First-principles data

r2SCAN+rVV10 run on F-terminated TiN(111) (a full F monolayer on the sites of the next N layer), reaction F* + HfCp(NMe2)3 → NMe2* + Hf(C5H5)F(NMe2)2 (HfCp(NMe2)3 = (cyclopentadienyl)tris(dimethylamido)hafnium), lateral cell area: 0.93 nm² (remark: this method missed its lab check on barriers; a lower path may exist; a structure isn't fully relaxed; crowded by its periodic images) finished: ΔE‡ (from the adsorbed state) = 2.31 eV, ΔE_TS (vs. separated reactants) = 1.57 eV
optB88-vdW//r2SCAN+rVV10 run on OH-terminated amorphous HfO2 (6.7 OH nm⁻²), reaction C6H15Si* + H2O → C6H16OSi + H* at a full inhibitor layer of butyl(dimethylamino)dimethylsilane (bound by SiMe2(nBu)(NMe2) + H* → SiC6H15* + C2H7N; 2.5 per nm²), lateral cell area: 1.19 nm² (remark: r2SCAN+rVV10 missed its lab check on layers' densities and losses; one patch of a glass that a learned potential made; the saddle may be that of another motion) finished: ΔE‡ (from the adsorbed state) = 1.18 eV, ΔE_TS (vs. separated reactants) = 0.20 eV
HSE06-D3(BJ)//r2SCAN+rVV10 run on amorphous MoO3 with 4.1 OH per nm² (a model of molybdenum's native oxide), reaction Mo(MeCp)(CO)2(NO) → Mo(MeCp)(CO)(NO)* + CO (Mo(MeCp)(CO)2(NO) = dicarbonyl(methylcyclopentadienyl)(nitrosyl)molybdenum), 1.46 nm² cell (remark: r2SCAN+rVV10 missed its lab check on barriers; from a constrained structure, not a true saddle; one patch of a glass that a learned potential made) finished: ΔE‡ (from the adsorbed state) = 0.73 eV
rev-vdW-DF2//r2SCAN+rVV10 run on OH-terminated amorphous SiO2 (4.1 OH nm⁻²), reaction O-[C3H9Si]* + Mn(iPr-amd)2 → O-Mn(iPr-amd)* + [C3H9Si]iPr-amd (Mn(iPr-amd)2 = bis(N,N'-diisopropylacetamidinato)manganese) at a full inhibitor layer of (dimethylamino)trimethylsilane (bound by SiMe3(NMe2) + H* → SiC3H9* + C2H7N; 2.8 per nm²), less one molecule per cell,, lateral cell area: 1.45 nm² (remark: not checked against measurements; a higher saddle may lie on the way; an unconfirmed saddle; crowded by its periodic images; one patch of a glass that a learned potential made; the slab has a lower form) finished: ΔE‡ (from the adsorbed state) = 3.06 eV
ωB97M-V//r2SCAN+rVV10 run on OH-terminated amorphous Al2O3 (7.2 OH nm⁻²), reaction [C6H5N]H* + ZnEt2 → [C6H5N]ZnEt* + C2H6 (ZnEt2 = diethylzinc) at a full inhibitor layer of aniline (bound by aniline + OH* → C6H6N* + H2O; 4.5 per nm²), less one molecule per cell,, lateral cell area: 1.11 nm² (remark: not checked against measurements; an unconfirmed saddle; crowded by its periodic images; one patch of a glass that a learned potential made; the slab has a lower form) finished: ΔE‡ (from the adsorbed state) = 1.50 eV
ωB97M-V//r2SCAN+rVV10 run on H-terminated Si0.5Ge0.5(100)-(2×1) (one H per dimer atom), reaction Si3H8 → SiH(SiH3)2* + H* (opening one of the surface's Si-Ge bonds), lateral cell area: 1.22 nm² (remark: r2SCAN+rVV10 missed its lab check on barriers; one random arrangement of the alloy) finished: ΔE‡ (from the adsorbed state) = 2.23 eV, ΔE_TS (vs. separated reactants) = 1.60 eV
rev-vdW-DF2//r2SCAN+rVV10 run on clean W(110) surface, reaction HfCp(NMe2)3 → C11H22HfN3* + H* (by C-H scission; HfCp(NMe2)3 = (cyclopentadienyl)tris(dimethylamido)hafnium) at a full inhibitor layer of aniline (bound by aniline → C6H6N* + ½ H2; 2.7 per nm²), less one molecule per cell,, lateral cell area: 1.48 nm² (remark: not checked against measurements; an unconfirmed saddle; its electronic state is in doubt) finished: ΔE‡ (from the adsorbed state) = 0.31 eV
rev-vdW-DF2//r2SCAN+rVV10 run on clean Cu(111) surface, reaction Si(OH)(OtBu)3 → Si(OtBu)3* + OH* (Si(OH)(OtBu)3 = tris(tert-butoxy)(hydroxy)silane), lateral cell area: 1.48 nm² (remark: r2SCAN+rVV10 missed its lab check on barriers) finished: ΔE‡ (from the adsorbed state) = 1.62 eV, ΔE_TS (vs. separated reactants) = 0.68 eV